Calculated properties

[r2SCAN shifted to the HSE06 gap] NaCuPtO4 (space group Imma): long-wavelength limit of the optical refractive index n∞ = 2.45, high-frequency dielectric constant = 5.98, real refractive index (589 nm) = 2.82, double refraction at long wavelengths = 0.034, 589 nm birefringence = 0.227, optical absorption edge at 1 μm⁻¹ (direct transitions only) = 2.08 eV
[r2SCAN+rVV10] C17H14O3 (space group Cmc21): electron density-of-states effective mass = 4.1 m_e, conduction band effective density of states Nc at 300 K = 2.1e+20 per cm³, energy difference between the first and second conduction bands = 0.11 eV, hole eff. mass = 19 m_e, hole DOS mass mdh = 12 m_e, NV (300 K) = 1e+21 per cm³
[r2SCAN] Y2Rh12P7 (space group P-3): shear modulus = 81.2 GPa, Young modulus = 216 GPa, Poisson's ratio σ = 0.33, density = 8.94 g cm⁻³, inverse volume compressibility = 210 GPa, elastic anisotropy index Aᵁ = 0.15
[r2SCAN] La2NiSn6 (space group Amm2): shear modulus = 42.1 GPa, Young modulus = 104 GPa, Poisson's ratio σ = 0.23, density = 7.25 g cm⁻³, inverse volume compressibility = 65.3 GPa, elastic anisotropy index Aᵁ = 0.12
[r2SCAN] Sm9Ga4 (space group I4/m): width of the hyperbolic region = 0.00 eV, ⟨ε2^inter⟩ (800–2500 nm) = 33
[HSE06] gamma-Zn3(PO4)2: calculated electronic band gap = 5.67 eV
[r2SCAN] MnPd6Cu (space group Fm-3m): net magnetization = 0.00 μB per atom
[r2SCAN] SrPd2CuGa4 (space group R-3m): Cu–Ga nearest-neighbor distance = 2.56 Å, Pd–Ga nearest-neighbor distance = 2.59 Å, Sr–Ga nearest-neighbor distance = 3.22 Å